Crystal	Symmetry	Method	Mean atomic volume [Å^3/atom]
SrZnAl3	I4mm	r2SCAN	21.0